Simulation summary

SnCd5S3TeSe2 (Cm) by r²SCAN → formation energy -0.57 eV/atom
ScZrRuIn (P4mm) by BEEF-vdW → formation energy -0.51 eV/atom
Al5 Co4 Pt1 (P4/mmm, #123) by LDA (remark: doubtful: it includes the strain energy of another functional's geometry) → formation energy -0.72 eV/atom
Al1 Co1 Ir1 Ti1 (P4_222, #93) by MACE-MPA-0 (machine-learned potential) → formation energy -0.74 eV/atom
Mo4 Ta1 Ti1 (Cmmm, #65) by HSE06 (remark: doubtful: it includes the strain energy of another functional's geometry) → formation energy -0.17 eV/atom
Al5 As2 P3 (C2, #5) by r²SCAN → formation energy -0.70 eV/atom
Ge1 Mg2 Se4 (Fd-3m, #227) by LDA (remark: doubtful: it includes the strain energy of another functional's geometry) → formation energy -0.73 eV/atom
Au2 Ca4 S1 (P2_1/m, #11) by r²SCAN → formation energy -0.94 eV/atom
Co2 S1 Se1 (I-42d, #122) by vdW-DF2 → formation energy -0.30 eV/atom
Cd3Be3S2Se4 (P3m1) by HSE06 → formation energy -0.73 eV/atom
Au2 Ni1 Pd4 Pt1 (I4/mmm, #139) by PET-OMat-S (machine-learned potential) → formation energy -0.05 eV/atom
Co3 Ni4 (I4/mmm, #139) by PBEsol → formation energy -0.01 eV/atom